Calculated properties

Formula & Method & Remark & d(ad–Cl), shortest, most stable site [Å] & Height above the topmost atom of the clean surface at the most stable adsorption site [Å] & net atomic charge from Bader analysis at the most stable site [e] & Magnitude of the adatom's Hirshfeld magnetic moment (spin only) at the lowest-energy site [μ_B] \\
\hline
single Ru adatom on Ru(0001) with 1/4 ML of adsorbed Cl & r2SCAN+rVV10 & the adatom is metastable, as it's lower once it enters or rearranges the surface; the slab's magnetism may be an artefact; the added element's arrangement is assumed & 2.30 & -0.12 & 0.40 & 0.00 \\